First-principles data

Q: What does r2SCAN+rVV10 give for the reaction Hf(NMe2)4 → Hf(NMe2)3* + NMe2* (Hf(NMe2)4 = tetrakis(dimethylamido)hafnium) at a full inhibitor layer of iodoethane (bound by EtI → C2H4* + I* + ½ H2; 2.5 per nm²) on bare Ru(0001) surface (1.57 nm² cell) (remark: not checked against measurements; the inhibitors move aside, over an unknown barrier)?
A: The reaction energy to the adsorbed products, relative to the separated reactants is 0.05 eV.

Task: estimate the r2SCAN+rVV10//rev-vdW-DF2 result for *CNH2 → *CNH + *H over Mo(111) (remark: not checked against measurements).
Answer: ΔE_rxn (species adsorbed separately) -0.50 eV